Formula & Space group & System & Theory & Lattice thermal conductivity within one 100 nm grain (a) [W/(m K)] & Lattice thermal conductivity within one 100 nm grain (b) [W/(m K)] & Lattice thermal conductivity within one 100 nm grain (c) [W/(m K)] \\
\hline
ZnWN2 & P63mc & at 300 K & r2SCAN & 21 & 21 & 6.1 \\